| formula | system | method | remark | contribution of the assigned motion to the band [%] |
|---|---|---|---|---|
| adsorbate-free α-quartz SiO2(0001) closed by ≡Si-O-Si≡ bridges | band of the Si-N stretch of N bonded to two C and Si (mixed with the symmetric N-C stretch of CH3 bonded to N; motion of the slab's own bonds; one mode per cell) at the reacting site after the step SiMe3(NMe2) → SiMe3* + NMe2*, 1.4 nm² cell | r²SCAN+rVV10 | the product may have lower forms; less sure, as it couples to atoms that were held | 44 |